Computed values

| compound | symmetry | case | functional | average volume per atom [Å^3/atom] |
|---|---|---|---|---|
| KNa2Bi | Pmmn | - | DFT-r2SCAN | 35.2 |
| ε-CoSi | - | - | DFT-r2SCAN | 10.5 |
| Nb3ZnIn2 | P4/mmm | at 9 GPa | DFT-r2SCAN | 17.2 |
| CuIrO4 | I4_1md | - | DFT-r2SCAN | 10.1 |